First-principles data

When the (110) face of strontium tin phosphide (SrSnP) (space group P4/nmm) (9.2 Å thick layer) is calculated with r²SCAN, the electron work function is 3.50 eV.

When a (100)-oriented Ru2PSb surface (space group Pmn21) (9.4 Å thick layer) is calculated with GGA-PBEsol, the electron work function is 4.80 eV.

We ran GGA-PBE on a thin film exposing the (10-10) face of Ru (elemental ruthenium) (thickness ≈ 12 Å, Fe substituted for the outermost Ru) and found that its electron work function is 4.74 eV.

We ran r²SCAN on the (010) face of ruthenium palladium germanide (RuPdGe2) (space group Pmn21) (11.6 Å thick layer) and found that its electron work function is 4.80 eV.

When a (001)-oriented intermetallic CoFe surface (space group Imma) (16.1 Å thick layer) is calculated with GGA-PBE, the electron work function is 4.87 eV.

When the (10-10) surface of TaSiC2 (space group P63mc) (8.3 Å film) is calculated with GGA-PBE, the electron work function is 4.76 eV.

We ran r²SCAN on a (10-10)-oriented Fe2P-type Pt2Ge surface (17.7 Å thick layer) and found that its electron work function is 5.10 eV.

When the (11-20) surface of δ-WN (space group P-6m2) (5.7 Å film) is calculated with GGA-PBEsol, the electron work function is 4.54 eV. Experiment gives WN (phase not stated) a work function of 5 eV.

We ran r2SCAN+rVV10 on the (110) surface of TaC (space group F-43m) (10.2 Å film) and found that its electron work function is 4.06 eV. As measured, TaC (Fm-3m) has a work function of 3.93 eV (298 K).

We ran GGA-PBEsol on the (100) face of InBi (indium monobismuthide) (space group P4/nmm) (9.8 Å thick layer) and found that its electron work function is 4.03 eV.

When the (100) face of lanthanum palladium germanide (LaPd2Ge2) (space group I4/mmm) (4.3 Å thick layer) is calculated with r²SCAN, the electron work function is 4.01 eV.

When a (110)-oriented intermetallic Li2AgSn surface (space group F-43m) (4.7 Å thick layer) is calculated with GGA-PBEsol, the electron work function is 3.83 eV.

We ran LDA on the (001) face of tantalum niobium carbide (Ta2NbC3) (space group Immm) (14.2 Å thick layer) and found that its electron work function is 4.16 eV.

When a (100)-oriented AlB2N2P surface (space group Imm2) (3.8 Å thick layer) is calculated with PBE+D3 (remark: doubtful), the electron work function is 5.25 eV.

We ran rVV10 on a sheet of GeBiSbTe4 (space group R3m) (2 layers) (remark: doubtful) and found that its electron work function is 4.54 eV.

We ran GGA-PBE on the (11-20) surface of CoAl (space group R-3m) (4.1 Å film) and found that its electron work function is 4.10 eV.